Calculated properties

Calculations on the reaction [C2H5O]* + HfCl4 → Cl* + [C2H5O]HfCl3 at a full inhibitor layer of ethanol (bound by EtOH → C2H5O* + ½ H2; 5.4 per nm²) on bare Co(0001) (1.47 nm² cell) with rev-vdW-DF2//r2SCAN+rVV10 (remark: not checked against measurements) yield an adsorbed-product state energy with respect to the isolated reactants of -0.90 eV and a reaction energy to the fully separated products, referenced to the separated reactants of -0.42 eV.